1. BiRuO4 [P21/c]: DFT (PBEsol) enthalpy of formation -1.1 eV atom⁻¹
2. Cu3RuLa4 [Pmm2], Au incorporated on the Cu sublattice (Au_Cu) (next to 7 La and 2 Ru), 1 in 12: r2SCAN+SOC average DOS within approximately ±0.4 eV of the Fermi level 0.789 states/eV per atom
3. Cd6SSe4Te [C2]: PET-MAD-S 1.6 (machine-learned potential) (remark: without LO-TO splitting) highest optical phonon frequency at Γ 249 1/cm
4. Ir3Mg2Sb, (10-10) surface slab, about 8 Å thick (on the ordered crystal's own axes), with Zn for the outermost Mg: DFT (PBEsol) vacuum work function 4.9 eV
5. Sn2Ge3Se4Te [Cm], (010) surface, 6.1 Å film: DFT (PBEsol) ionization potential 4.6 eV
6. ScPd2Cu [I4/mmm], (100) surface, 10.1 Å film: DFT (LDA) average DOS within approximately ±0.2 eV of the Fermi level 0.451 states/eV per atom
7. BiCuSeTe, neutral Se on the Te site (Se_Te) in a sheet, 32-atom cell: DFT (LDA) computed energy separation between the highest filled and lowest empty states 0.132 eV
8. Ag3AsS4 [Pmn21], (1 0 0) facet, 15.5 Å film: DFT (r2SCAN) computed electronic band gap 1.3 eV
9. Heusler AlCo2Nb [Fm-3m], Ga incorporated on the Al sublattice (Ga_Al), 1 in 8: optPBE-vdW (remark: doubtful: the average over energy may be far from the value at the Fermi level itself, and can even change the other way) spin polarisation near the Fermi level 20.69 %
10. scheelite ZrGeO4, Ag incorporated on the Ge sublattice (Ag_Ge), 1 in 4: TASK total magnetization of the cell 0.999 μB, largest atomic spin magnetic moment 0.279 μB
11. InCd2LiTe4 [I-42m], Si incorporated on the In sublattice (Si_In), 1 in 4: PBEsol+D3 (remark: doubtful) substitution energy E_sub 1.7 eV
12. ScRh2NiB [P4/mmm], neutral Ni vacancy, 30-atom cell, from the pure elements: r2SCAN+rVV10 (remark: doubtful: it includes the strain energy of another functional's geometry) E_f 1.0 eV
13. HgPdTl2Cl6 [C2/m], (1 0 0) facet, 10.3 Å film: DFT (LDA) conduction band minimum below the vacuum level 4.7 eV
14. LiAgC2 [P-6m2], (11-20) surface, 9.4 Å film: DFT (LDA) ionization potential 6.2 eV
15. Cd3Se2Te [Cc], (0 1 0) facet, 7.6 Å film: HISS computed min. direct gap 2.432 eV
16. Y2CI2 [R-3m]: PET-OMAD-S+D3(BJ) (machine-learned potential) (remark: without LO-TO splitting) highest optical phonon frequency at Γ 454 1/cm
17. Zn2Pd3Hf3 [P63/mcm], Cd incorporated on the Pd sublattice (Cd_Pd), 1 in 12: hybrid DFT (HSE06) average DOS within approximately ±0.4 eV of the Fermi level 0.479 states/eV per atom
18. Zn2MgN2 [P-3m1], (10-11) facet, 7.7 Å film: HSEsol conduction band minimum below the vacuum level 3.1 eV
19. ScYAsSe [R3m], neutral vacant Se site (Va_Se), 52-atom cell: DFT (PBEsol) average DOS within approximately ±0.4 eV of the Fermi level 0.490 states/eV per atom
20. TiHfS2Se2 [Pm], nanosheet, 2 layers: DFT (LDA) (remark: doubtful) vacuum work function 5.8 eV
21. InAlB4N2Sb4 [Cm]: MACE-MPA-0 (machine-learned potential) enthalpy of formation 0.1 eV atom⁻¹
22. SnGa2CdO6 [C2/c], In incorporated on the Sn sublattice (In_Sn), 1 in 4: DFT (r2SCAN) substitution energy E_sub 2.2 eV
23. Al4RhLa2Ge2 [I4/mmm]: hybrid DFT (HSE06) average DOS within approximately ±0.2 eV of the Fermi level 0.295 states/eV per atom
24. NiRhYB2C [I-4m2]: MACE-MPA-0 (machine-learned potential) min. optical phonon freq. at Γ (imag. as negative) 105.8 1/cm
25. LaFe2Si [R3m], neutral Si vacancy, 32-atom cell: r2SCAN+rVV10 (remark: doubtful) total magnetization of the cell 30.88 μB
26. MgSrH4 [Cmc21]: AM05 computed largest eigenvalue gap in the neighborhood of the Fermi level 2.449 eV, computed energy separation between the highest filled and lowest empty states 2.449 eV
27. anatase HfO2 [I41/amd], (1 1 0) facet, 8.4 Å film: HSE06@PBE ionization potential 7.6 eV
28. Ba3LaRu2O9 [P63/mmc], neutral Ag interstitial, 30-atom cell: hybrid DFT (HSE06) total magnetization of the cell 5 μB, largest atomic spin magnetic moment 1.098 μB
29. BiSc4AsSe2 [P2/m], S incorporated on the Se sublattice (S_Se) (site 2 of 2), 1 in 8: DFT (LDA) (remark: doubtful: it includes the strain energy of another functional's geometry) substitution energy E_sub -0.8 eV
30. AgSrO2 [P4/mmm], S incorporated on the O sublattice (S_O), 1 in 16: DFT (r2SCAN) (remark: doubtful) substitution energy E_sub 2.0 eV
31. VTlK2Se4 [I-42m]: PET-MAD-S 1.6 (machine-learned potential) atomic volume 30 A^3/atom
32. ScNbO4 [C2/c], (010) surface, 15.7 Å film: GAM (remark: doubtful: it includes the strain energy of another functional's geometry) surface energy per unit area 0.7 J/m2